Simulation summary

| Compound | System | Functional | Remark | Result |
|---|---|---|---|---|
| clean ruthenium (0001) surface | reaction Hf(OtBu)4 → Hf(OtBu)3* + OtBu* (Hf(OtBu)4 = tetrakis(tert-butoxo)hafnium) at a full inhibitor layer of bis(dimethylamino)dimethylsilane (bound by SiMe2(NMe2)2 → SiC6H17N2* + ½ H2; 1.9 per nm²), surface cell area 1.57 nm² | optB88-vdW//r2SCAN+rVV10 | not checked against measurements; from a constrained structure, not a true saddle; the inhibitors move aside, over an unknown barrier | transition-state energy (relative to the separated reactants) 3.13 eV; activation barrier (from the adsorbed state) 4.33 eV; shift of the transition-state energy by the inhibitor (inhibited less uninhibited surface, each at its best site) 5.05 eV |
| clean TiN(100) | reaction MoCl5 → MoCl5* (between the inhibitors) at a full inhibitor layer of methanethiol (bound by MeSH → CH3S* + ½ H2; 6.2 per nm²), less one molecule per cell,, surface cell area 1.78 nm² | r2SCAN+rVV10 | not checked against measurements; the top may be a constrained point on the way into the layer | transition-state energy (relative to the separated reactants) -1.51 eV |